[DFT-r2SCAN] monoclinic HfO2 (P21/c), Y on Hf's site next to a vacancy of O, charge -1, on the O site with 3 Hf at 2.04 to 2.14 Å, atom: Y with 6 O at 2.16 to 2.40 Å, part of the defect (remark: the vacancy's electrons may be shared out unevenly): Y Bader charge q (ground state) = 2.10 e
[r²SCAN on r²SCAN+rVV10 geometries] hydroxylated bixbyite Y2O3(111) surface with 3.1 bridging OH groups per nm², surface Y atom (bonded to 5 O, and to O of the adsorbate; 1.5 Å below the adsorbate-free surface's top heavy atom; one of 3 alike) beside the adsorbed product of the step OH* + MeSO3H → O3SMe* + H2O, surface coverage 0.52 nm⁻² (remark: the product may have lower forms): ground-state q_Bader(Y) = 2.21 e, Bader charge on Y in the core-hole state, including the charge of the hole = 2.53 e, range of initial-state Y 3d5/2 core-level shifts among like atoms (max − min) = 0.21 eV